{"formula": "amorphous Ga-Zn-O with Ga:Zn = 1:2", "case": "Zn atom (bonded to 4 O; 2.44 Å from the defect) at interstitial H (charge -1; as a hydroxyl; nearest metals Zn at 2.4 Å, Zn at 2.4 Å, Ga at 2.5 Å, Zn at 2.9 Å and Zn at 3.1 Å)", "xc": "r2SCAN", "remark": "such values missed their lab check; a learned potential made the glass; metals trap two of the electrons, and in HSE06 such forms are almost never as stable as charge +1; includes a lasting rearrangement of the glass", "⁶⁷Zn quadrupole coupling constant (C_Q) [MHz]": 38.1, "EFG asymmetry parameter η": 0.02}
{"formula": "amorphous In-Zn-O with In:Zn = 1:2", "case": "Zn atom (bonded to 4 O; 3.47 Å from the defect) at an O vacancy with two H 4.3 Å away (charge 0; as two H on metals; the missing O was bonded to 4 In; the metals nearest to the vacant site are In at 2.2 Å, In at 2.7 Å, In at 2.7 Å, In at 2.9 Å and Zn at 3.0 Å)", "xc": "HSE06 on r²SCAN geometries", "remark": "such values missed their lab check; a learned potential made the glass; includes a lasting rearrangement of the glass", "⁶⁷Zn quadrupole coupling constant (C_Q) [MHz]": 24.9}
{"formula": "amorphous In-Zn oxide (In:Zn = 2:1)", "case": "Zn atom (bonded to 4 O; 1.91 Å from the defect) at an O vacancy (charge 0; the missing O was bonded to 1 In and 3 Zn; nearest metals Zn at 1.9 Å, In at 2.2 Å, Zn at 2.3 Å, Zn at 2.3 Å and In at 3.3 Å)", "xc": "HSE06 on r²SCAN geometries", "remark": "such values missed their lab check; a learned potential made the glass; includes a lasting rearrangement of the glass", "⁶⁷Zn quadrupole coupling constant (C_Q) [MHz]": 20.2}
{"formula": "amorphous In-Zn-O with In:Zn = 1:3", "case": "Zn atom (bonded to 4 O; 3.96 Å from the defect) at an O vacancy with one H 3.4 Å away (charge -1; as H on metal; the missing O was bonded to 4 Zn; the metals nearest to the vacant site are In at 1.8 Å, Zn at 1.9 Å, Zn at 1.9 Å, Zn at 2.7 Å and Zn at 3.1 Å)", "xc": "r2SCAN", "remark": "such values missed their lab check; a learned potential made the glass; it may ionize in a larger cell; metals trap two of the electrons, and in HSE06 such forms are almost never as stable as charge +1", "⁶⁷Zn quadrupole coupling constant (C_Q) [MHz]": 23.4, "EFG asymmetry parameter η": 0.83}
{"formula": "amorphous 2:1:3 indium-gallium-zinc oxide", "case": "Zn atom (bonded to 4 O and 1 H; to 4 O without the defect; 1.89 Å from the defect) at interstitial H (charge -1; as H on metal; nearest metals Ga at 1.6 Å, Zn at 1.9 Å, Zn at 3.1 Å, In at 3.2 Å and In at 3.3 Å)", "xc": "LAK on r²SCAN geometries", "remark": "such values missed their lab check; a learned potential made the glass; usually not the lowest form at this charge; includes a lasting rearrangement of the glass", "⁶⁷Zn quadrupole coupling constant (C_Q) [MHz]": 13.4}
{"formula": "amorphous 1:1:2 indium-gallium-zinc oxide", "case": "Zn atom (bonded to 3 O; to 4 O without the defect; 2.18 Å from the defect) at an O vacancy holding one H (charge -1; as H on metal; the missing O was bonded to 1 In, 1 Ga and 2 Zn; nearest metals In at 1.7 Å, Zn at 2.1 Å, Zn at 2.2 Å, Ga at 2.6 Å and Ga at 3.5 Å)", "xc": "r2SCAN", "remark": "such values missed their lab check; a learned potential made the glass; metals trap two of the electrons, and in HSE06 such forms are almost never as stable as charge +1; the sign means little, as η is near 1", "⁶⁷Zn quadrupole coupling constant (C_Q) [MHz]": 16.7, "EFG asymmetry parameter η": 0.96}
{"formula": "InGaZnO4 quenched into the amorphous state at 3 K ps⁻¹", "case": "Zn atom (bonded to 5 O; 2.92 Å from the defect) at an O vacancy with one H 2.1 Å away (charge -1; as H on metal; the missing O was bonded to 2 In, 1 Ga and 1 Zn; the metals nearest to the vacant site are In at 1.3 Å, In at 2.1 Å, Ga at 2.3 Å, Zn at 2.7 Å and Ga at 3.4 Å)", "xc": "r2SCAN", "remark": "such values missed their lab check; a learned potential made the glass; metals trap two of the electrons, and in HSE06 such forms are almost never as stable as charge +1", "⁶⁷Zn quadrupole coupling constant (C_Q) [MHz]": -26.2, "EFG asymmetry parameter η": 0.57}
{"formula": "amorphous In-Zn-O with In:Zn = 5:1", "case": "Zn atom (bonded to 5 O; to 4 O without the defect; 2.60 Å from the defect) at an O vacancy (charge +2; the missing O was bonded to 2 In and 1 Zn; nearest metals Zn at 2.1 Å, In at 2.5 Å, In at 2.5 Å, Zn at 2.6 Å and In at 3.4 Å)", "xc": "r2SCAN", "remark": "such values missed their lab check; a learned potential made the glass", "⁶⁷Zn quadrupole coupling constant (C_Q) [MHz]": -16.0, "EFG asymmetry parameter η": 0.50}
{"formula": "amorphous Ga-Zn-O with Ga:Zn = 1:5", "case": "Zn atom (bonded to 5 O at 2.01 to 2.47 Å), quenched sample no. 6, free of defects", "xc": "HSE06 on r²SCAN geometries", "remark": "such values missed their lab check; a learned potential made the glass", "⁶⁷Zn quadrupole coupling constant (C_Q) [MHz]": -16.7}
{"formula": "amorphous Ga-Zn-O with Ga:Zn = 1:1", "case": "Zn atom (bonded to 4 O; 2.92 Å from the defect) at an O vacancy (charge +2; the missing O was bonded to 1 Ga and 3 Zn; nearest metals Ga at 2.1 Å, Zn at 2.7 Å, Zn at 2.8 Å, Zn at 2.9 Å and Ga at 3.2 Å)", "xc": "HSE06 on r²SCAN geometries", "remark": "such values missed their lab check; a learned potential made the glass; includes a lasting rearrangement of the glass; the sign means little, as η is near 1", "⁶⁷Zn quadrupole coupling constant (C_Q) [MHz]": 20.3}
{"formula": "amorphous Ga-Zn-O with Ga:Zn = 2:1", "case": "Zn atom (bonded to 5 O; 2.90 Å from the defect) at an O vacancy holding two H (charge 0; as two H on metals; the missing O was bonded to 2 Ga and 1 Zn; nearest metals Ga at 1.7 Å, Ga at 1.9 Å, Zn at 2.0 Å, Zn at 3.0 Å and Ga at 3.1 Å)", "xc": "LAK on r²SCAN geometries", "remark": "such values missed their lab check; a learned potential made the glass", "⁶⁷Zn quadrupole coupling constant (C_Q) [MHz]": -10.6}
{"formula": "amorphous In-Zn-O with In:Zn = 1:5", "case": "Zn atom (neighbours O at 1.97, 2.01 and 2.03 Å; H at 1.67 Å; nearest metal Zn at 2.67 Å; 1.67 Å from the defect) at an O vacancy holding one H (charge +1; as H on metal; the missing O was bonded to 4 Zn; nearest metals Zn at 1.9 Å, Zn at 2.0 Å, Zn at 2.2 Å, Zn at 2.3 Å and Zn at 2.7 Å)", "xc": "HSE06 on r²SCAN geometries", "remark": "such values missed their lab check; a learned potential made the glass", "⁶⁷Zn quadrupole coupling constant (C_Q) [MHz]": 11.3, "EFG asymmetry parameter η": 0.51}